Calculated properties

Bi$_{2}$O$_{9}$Si$_{3}$ (P6$_{3}$/m) by r2SCAN => magnetization M 0.00 μB per atom
delafossite LaCuO2 (R-3m) by r2SCANh => magnetization M 0.00 μB per atom
As$_{2}$Pb$_{3}$S$_{8}$ (R-3c) by r2SCAN => magnetization M 0.00 μB per atom
As$_{3}$Zr (P2$_{1}$/m) by r2SCAN+D4 => magnetization M 0.00 μB per atom
Bi$_{2}$Ge$_{3}$Se$_{6}$ (Cm) by r2SCAN+D4 => magnetization M 0.00 μB per atom
F$_{8}$Tl$_{2}$Zn$_{3}$ (C2/m) by r2SCAN => magnetization M 0.00 μB per atom
Ce$_{2}$O$_{4}$Sr (Pnma) by r2SCAN (remark: the magnetic order is undecided) => magnetization M 0.29 μB per atom
PbBiCuO2Se (P4/nmm) by r2SCAN+rVV10 => magnetization M 0.00 μB per atom